Al1 N1, Be_{Al}–Li_{Al} center, charge -1, spin 1, about C1 symmetry, nucleus: N with 1 Be at 1.78 Å, 2 Al at 1.89 to 1.91 Å and 1 Li at 2.18 Å, with the most spin by PBEsol on HSE06 geometries => ¹⁴N isotropic hyperfine coupling constant 7.56 MHz, ¹⁴N anisotropic hyperfine constant b (A∥ = a + 2b) 14.6 MHz, quadrupolar coupling constant CQ for nitrogen-14 4.54 MHz, Voronoi spin population of the atom 0.649 electrons
wurtzite GaN (space group P63mc), Ge on Ga's site next to interstitial N, charge +1, spin 1/2, about C1 symmetry, nucleus: N with 4 Ga at 1.93 to 1.96 Å, 2.83 Å from the atom with the most spin by DD-PBE0 on HSE06 geometries => ¹⁴N isotropic hyperfine coupling constant 9.43 MHz, ¹⁴N anisotropic hyperfine constant b (A∥ = a + 2b) 2.12 MHz, quadrupolar coupling constant CQ for nitrogen-14 -0.50 MHz, Voronoi spin population of the atom 0.040 electrons
BN (space group F-43m), vacancy of N next to interstitial H, charge +1, spin 1/2, about C3v symmetry, nucleus: N with 4 B at 1.49 to 1.58 Å, 2.98 Å from the atom with the most spin, mean of 3 alike by DD-PBE0 on HSE06 geometries => ¹⁴N isotropic hyperfine coupling constant 2.32 MHz, ¹⁴N anisotropic hyperfine constant b (A∥ = a + 2b) 1.23 MHz, quadrupolar coupling constant CQ for nitrogen-14 -0.33 MHz, Voronoi spin population of the atom 0.022 electrons